Al2SbAs in P-4m2 by GGA-PBE → elastic stiffness coefficient c13 41.43 GPa, elastic stiffness coefficient c33 88.37 GPa, elastic stiffness coefficient c44 42.25 GPa, Poisson's ratio ν_H in the Hill approximation 0.254, H_V (empirical estimate) 5.065 GPa, v_L (polycrystal) 5.114 km s⁻¹
Ga2Sb2S3Te3, nanosheet, constrained to the Sc2Sb2S3Te3 lattice by SCAN (remark: doubtful) → ionization potential 5.15 eV
LiBiO3 in C2/m by GGA-PBEsol (remark: doubtful) → reciprocal of the direction-averaged inverse hole effective mass 1.617 m_0
PbSiGe2 in Pmm2 by WC → calculated band-gap energy 0.00 eV
MnRh2Lu in Fm-3m, constrained to the MnRh2Ti lattice by PET-OMat-S (machine-learned potential) → polycrystalline shear modulus in the Voigt-Reuss-Hill approximation 84.18 GPa, Hill-averaged Young's modulus 228.5 GPa, elastic stiffness coefficient c11 346.4 GPa, elastic stiffness coefficient c12 226.3 GPa, elastic stiffness coefficient c44 105.6 GPa, Poisson's ratio ν_H in the Hill approximation 0.357
Ta2Nb3C5 in R-3m, ε_biax = +0.5% in the (0001) plane by GGA-PBE → a 3.183 angstrom, c-axis length 38.67 angstrom, density ρ 10.29 g/cc, mean nearest-neighbor separation 2.238 angstrom, shortest Nb–X distance (X in the first shell) 2.240 angstrom, longest Nb–X distance (X = first-shell neighbor) 2.260 angstrom
low quartz (SiO2) by GW (G0W0@PBEsol) → calculated band-gap energy 8.83 eV [measured: band gap = 9.0 eV (quartz, approximate)]
HgSe2 in Pa-3, on the lattice of HgS2 by MACE-MPA-0 (machine-learned potential) → softest optical mode frequency at q = 0 (negative if unstable) -31.71 cm-1
Mg3ZnCd2S3Se3 in Cm, uniaxial strain ε = -3% along [010] by r²SCAN → reciprocal of the direction-averaged inverse hole effective mass 0.465 m_0, strain energy 4.241 meV per atom, applied uniaxial stress (σ > 0 for tension) -1.798 GPa
Sr2LaTaAs4 in C2/m by GGA-PBE → density ρ 6.181 g/cc, mean nearest-neighbor separation 2.839 angstrom, a 14.49 angstrom, unit cell dimension b 4.122 angstrom, c-axis length 7.266 angstrom, conventional-cell β 100.3 deg
MgMnO2 in P4/mmm by GGA-PBEsol (remark: not the ground state) → E_form -1.72 eV per atom
TiNb2CN2 in P-3m1 by vdW-DF-cx → electronic density of states near the Fermi level (within about 0.2 eV) 0.416 states/eV per atom